DFT results

formula, symmetry, system, theory, average volume per atom [Å³/atom]
rhombohedral Ag8F6S, "R-3, no. 148", +0.5% biaxial strain in the (10-10) plane, r2SCAN meta-GGA, 15.9
trigonal MoS8Sn2W, "P3m1, no. 156", -, rVV10, 20.8
rhombohedral CdPb3Se2Te2, "R-3m, no. 166", -, GFN1-xTB (tight binding), 27.7
BaAlGaPo4, I222, -, vdW-DF-cx, 36.2